Formula & Space group & System & Functional & Remark & Result \\
\hline
AlGa$_{3}$S$_{4}$Se$_{2}$ & Cm & - & r2SCAN-L & - & average volume per atom 25 A^3/atom \\
La$_{2}$Rh$_{2}$Pd & P4/mbm & - & PET-MAD-S 1.6 (machine-learned potential) & - & average volume per atom 21 A^3/atom \\
NaLuSe$_{2}$(11$\bar{2}$0) surface & R$\bar{3}$m & 4.0 Å film & r²SCAN & - & electron affinity χ 2.8 eV \\
rock-salt lead polonide & - & neutral Pb on the Po site, 32-atom cell, Po-rich & TPSS & doubtful: it includes the strain energy of another functional's geometry & formation enthalpy 2.2 eV \\
Cu4TiSiSe2Te4 & Cm & - & GGA-PBEsol & - & average volume per atom 22 A^3/atom \\
Pt6Pd2Cu & P-6m2 & Ga substituting for Pt (next to 3 Cu and 9 Pt), 4.17% Ga & HSE & doubtful & density of states within about 0.4 eV of the Fermi energy 0.763 states/eV per atom \\
Zr$_{3}$GeO$_{8}$ & I$\bar{4}$2m & Rh-for-Zr substitution (8-fold site), 1 in 6 & GGA-PBEsol & - & net μ$_{spin}$ per cell 1 μ_B; maximum local spin moment 0.491 μ_B \\
VSiSb & P4/nmm & Zr-for-vanadium substitution, 1 in 8 & MS1 & - & substitutional energy -0.2 eV \\
KTaN$_{2}$ & I$\bar{4}$2d & - & GGA-PBEsol & - & harmonic mean of the directional hole effective masses 0.947 m_e; Voigt–Reuss–Hill shear modulus 28.69 GPa; VRH-averaged elastic modulus E 73.72 GPa; elastic stiffness constant C$_{11}$ 113.7 GPa; elastic stiffness constant C$_{12}$ 24.43 GPa \\
WGeAs(010) surface & C2/m & 9.8 Å film & r²SCAN & - & work function φ 4.9 eV \\
H-type lanthanum pyrosilicate & - & In-for-La substitution (site 1 of 4), 1 in 8 & DFT-LDA & doubtful: it includes the strain energy of another functional's geometry & substitutional energy 6.6 eV \\
Nb$_{3}$VAs$_{4}$Te$_{4}$ & C2 & - & PET-OMat-S (machine-learned potential) & - & average volume per atom 21 A^3/atom \\
NiFe(110) surface & I4$_{1}$/amd & 9.9 Å film & r²SCAN & - & work function φ 4.1 eV \\
LaPtAs & P6$_{3}$/mmc & neutral vacancy on the Pt sublattice, 24-atom cell & GGA-PBEsol & - & density of states within about 0.4 eV of the Fermi energy 0.389 states/eV per atom \\
NiI$_{3}$ & R$\bar{3}$ & - & r2SCAN+rVV10 & - & formation energy -0.5 eV per atom \\
magnesium tetraboride & Pnma & Se-for-B substitution (5-fold site), 1 in 32 & GGA-PBEsol & - & lattice constant a 5.558 angstrom; cell parameter along the b axis 4.433 angstrom; unit cell dimension c 7.532 angstrom; average distance from the dopant site to its 5 nearest neighbors 2.289 angstrom; change in cell volume per atom 5.028 % \\
magnesium indate & Imma & Ag-for-Mg substitution, 1 in 4 & DD-r2SCANH & - & computed E$_{LUMO}$ − E$_{HOMO}$ 2.471 eV; net μ$_{spin}$ per cell 0.999 μ_B; maximum local spin moment 0.519 μ_B \\
La$_{4}$PtSeS$_{2}$ & P2/m & I-for-Se substitution, 1 in 4 & mBEEF & - & density of states within about 0.4 eV of the Fermi energy 0.690 states/eV per atom \\
Mo4Cr2S4AsSe7 & Pm & close pair & GAM & doubtful: it includes the strain energy of another functional's geometry & E$_{int}$ of the pair (< 0 for attraction) -0.194 eV \\
La2Au4GaSi3 & P-4m2 & Pb substituting for Si (4-fold site), 1 in 12 & PET-MAD-S 1.6 (machine-learned potential) & - & substitutional energy 0.8 eV \\
TaNb$_{2}$MoAs$_{4}$ & P1 & - & HSE & - & formation energy -0.7 eV per atom \\
HfZrSn$_{2}$S$_{8}$ & P2/m & neutral vacancy on the Sn sublattice (site 2 of 2), 24-atom cell & SCAN+rVV10 & - & net μ$_{spin}$ per cell 0.004 μ_B; maximum local spin moment 0.000 μ_B \\
Pb3Sn2S3Se2 & I4mm & - & HSE & - & lattice constant a 4.240 angstrom; unit cell dimension c 30.36 angstrom; D$_{calc}$ 6.773 g/cm3; mean nearest-neighbour (NN) spacing 2.815 angstrom; shortest interatomic distance 2.690 angstrom \\
YScIrNi & F$\bar{4}$3m & - & r²SCAN & - & density of states within about 0.2 eV of the Fermi energy 0.527 states/eV per atom; ⟨v$_{F}$⟩ 6.013 10⁵ m/s \\